Calculated properties

Within HSE, SrPdSb3 [#107] is found to have a calculated VBM–CBM gap of 0.00 eV.